Simulation summary

[r2SCAN] Mg2IrAl3 (R-3m), Au substituting for Ir, 1 in 8: density of states within about 0.4 eV of the Fermi level = 0.346 states/eV per atom
[r2SCAN] Sr3Pd (Cmcm), V(Pd) (q = 0), cell size N_atoms = 24: density of states within about 0.4 eV of the Fermi level = 0.758 states/eV per atom